r²SCAN+U gives BaSr₂Fe₂O₆ [I4/mmm, #139] an rms atomic displacement of barium per Cartesian direction at 298 K of 0.077 Å, an rms atomic displacement of strontium per Cartesian direction at 298 K of 0.083 Å, an rms atomic displacement of iron per Cartesian direction at 298 K of 0.067 Å and an rms atomic displacement of oxygen per Cartesian direction at 298 K of 0.095 Å.